crystal, space group, case, method, work function [eV], observed
GdSn3, Pm-3m, (111) surface, r²SCAN, 3.91, -
L11 PtCu, R-3m, (02-21) surface, r²SCAN, 5.17, -
(10-12) WTaHf₃Si₃N surface, No. 162, -, r²SCAN, 3.66, -
(041) GaIr₄Sc₅ surface, No. 65, -, r²SCAN, 3.46, -
CdSn2As2, R-3m, (0001) surface, r2SCAN+rVV10, 4.48, -
(112) Pd₅Y₂Si₂ surface, No. 123, -, r²SCAN, 4.21, -
(310) ZrHf₄N₄ surface, No. 87, -, r²SCAN, 2.80, -
Ti2W, P-3m1, (0001) surface, r²SCAN, 3.42, -
(11-21) ε-Fe2N-type ditungsten carbide surface, -, -, r²SCAN, 4.72, W2C (phase not stated): work function = 4.58 eV (Richardson constant 190 A/cm2K2)
(11-20) Al₁₀Ni₅Fe₄ surface, No. 166, -, r²SCAN, 4.76, -
(10-10) Th₃Sr₂CSb₃ surface, No. 193, -, r²SCAN, 3.59, -
ZrGe, Cmcm, (010) surface, r²SCAN, 4.38, -